RPBE ΔSCF on r²SCAN+rVV10 geometries predicts that a surface Co atom (bonded to 9 Co, and to Cl of the adsorbate; 0.1 Å above the adsorbate-free surface's top heavy atom; one of 6 alike) beside reacted MoCl5 (split into Cl4Mo (on Co) and Cl (on Co)) on bare Co(0001) (coverage 1.19 per nm²) (remark: its lab check passed, but had no case like this; its calibration, in a metal, may not carry over; other products may be lower; about the mean of a spin-split line) has a Co 2p3/2 binding energy (referenced to the Fermi level, calibrated to one measured line) of 778.06 eV.
r²SCAN ΔSCF on r²SCAN+rVV10 geometries predicts that a surface Co atom (bonded to 4 Si, and to N of the adsorbate; 0.7 Å above the adsorbate-free surface's top heavy atom) beside reacted N2O (split into N2 (on Co) and O (on Si)) on CoSi2(111) (bare, Si-Co-Si termination) (surface concentration Γ = 0.91 nm⁻²) (remark: its lab check passed, but had no case like this; its calibration, in a metal, may not carry over; other products may be lower) has a Co 2p3/2 binding energy (referenced to the Fermi level, calibrated to one measured line) of 778.20 eV.